SevenNet-0 (machine-learned potential) gives ordered In0.5Ga0.5Sb0.5As0.5 [I212121] a θD^el of 189.0 K.
PBE predicts that SrCa2F6 [P-3m1] has a θD^el of 432.8 K.
GFN1-xTB (tight binding) predicts that ordered Ga0.75Al0.25As0.75Sb0.25 [Pm] has a θD^el of 248.5 K.
BLYP gives cristobalite-type AlPO4 [I-4] a θD^el of 445.9 K. Experiment gives AlPO4 (α-quartz type, P3121) a Debye temperature of 492.5 K (298 K, from elastic constants, ultrasonic pulse).
PBEsol predicts that Ca3SeTe2 [P-6m2] has a θD^el of 259.2 K.
rVV10 predicts that ZrSe2 [P21/c] has a θD^el of 253.1 K.
PBEsol predicts that ordered ZnSe0.5Te0.5 [P3m1] has a θD^el of 231.0 K.
vdW-DF-C09 predicts that wurtzite InP [P63mc] has a θD^el of 282.5 K. Measurements on InP (zincblende, F-43m) find a Debye temperature of 321 K (300 K).
r2SCAN predicts that GaB2As3 [P3m1] has a θD^el of 515.5 K.
PBE predicts that Ba2NbTiO6 [P4/mmm] has a θD^el of 553.7 K.
PET-OMat-S (machine-learned potential) gives Sn5Ge4Si [Cm] a θD^el of 252.3 K.
PBEsol predicts that Na2ThF6 [P-62m] has a θD^el of 287.0 K.
PBE predicts that K2MgMnF6 [C2/m] has a θD^el of 395.3 K.
PBE+D3(BJ) predicts that Al3NAs2 [I-4m2] has a θD^el of 452.6 K.
PBEsol gives IrRhAl2 [P4/mmm] a θD^el of 432.9 K.
PBEsol gives marcasite-type FeSe2 a θD^el of 486.2 K. In the lab, it shows a Debye temperature of 366 K (calorimetric).
PBE predicts that B1 ScN has a θD^el of 878.1 K. Measurements on it find a Debye temperature of 721 K.
PBE gives face-centered cubic Co a θD^el of 512.9 K. As measured, it has a Debye temperature of 410 K (cubic).
PBEsol gives L21 MnCo2Ge a θD^el of 502.5 K.
PBEsol gives YScGa2N4 [R-3m] a θD^el of 516.8 K.
PBE predicts that ordered Ga0.5Al0.5Sb [R3m] has a θD^el of 263.8 K.
PBE predicts that ScAlP2 [P3m1] has a θD^el of 321.1 K.
r2SCAN predicts that In2GaAlO6 [P-6m2] has a θD^el of 565.1 K.
GFN1-xTB (tight binding) gives rock salt InN [Fm-3m] a θD^el of 425.8 K. When InN (wurtzite, P63mc) is measured, the Debye temperature is 660 K (calorimetric, calorimetry).
PBEsol gives Cd3Mg3S5Se [Pmm2] a θD^el of 373.1 K.
PET-OMat-S (machine-learned potential) predicts that MnFePt [Cm] (remark: doubtful) has a θD^el of 292.3 K.
PBE predicts that SnGeSi4 [P3m1] has a θD^el of 424.9 K.
PBE gives Rb3BrI2 [P-3m1] a θD^el of 114.0 K.
PET-OMat-S+D3(BJ) (machine-learned potential) gives ordered AlP0.5As0.5 [Pm] a θD^el of 443.0 K.
PET-OMAD-S+D3(BJ) (machine-learned potential) predicts that In5AlP2As4 [Cm] has a θD^el of 259.5 K.
r2SCAN predicts that ordered AlP0.25As0.5Sb0.25 [P3m1] has a θD^el of 389.3 K.
r2SCAN+D3(BJ)-ATM predicts that GaBNP [P3m1] has a θD^el of 779.9 K.